Calculated properties

## ZnSnN$_2$ [Pm, no. 6]
HSE06 results
remark: doubtful: it includes the strain energy of another functional's geometry
energy relative to the ordered Pna21 structure: 61.08 meV per atom